Co2 Mn1 (space group P-3m1, no. 164) by LDA => density of electronic states g(E) within roughly 0.2 eV on either side of the Fermi level 1.475 states/eV per atom, avg. Fermi velocity vF 2.975 10⁵ m/s
Ga4 In2 S5 Se1 (space group Cm, no. 8), free-standing 2D crystal, 1-layer by PBE0@PBE => theoretical minimum direct band gap 3.608 eV
Hf1 S4 Sn1, (110) thin film, around 8 Å thick, {100} surface in the parent cubic setting, substitutional O on the outermost S sites by LDA => theoretical minimum direct band gap 0.694 eV
Ge1 Pd1 Pt1 Si1(100) slab (space group Pmn21, no. 31), 5.4 Å thick film by MACE-MPA-0 (machine-learned potential) => E_surf 1.2 J/m²
Al4 In3 Lu1 O12 (space group R3, no. 146) by SevenNet-l3i5 (machine-learned potential) => B0 164 GPa
wurtzite GaAs (space group P63mc), (10-10) surface, 7.0 Å film by PBE => average nearest-neighbor distance 2.438 Å, distance between the top and bottom atomic planes of the slab 5.235 Å, min. internuclear distance 2.399 Å
rock-salt lithium chloride(110) slab (space group Fm-3m, no. 225), 9.1 Å thick film by RPBE => electron affinity χ 1.6 eV
Cu2 Ga1 In1 O4(11-20) slab (space group P-3m1, no. 164), 6.4 Å thick film by PBE => valence band maximum below the vacuum level 4.9 eV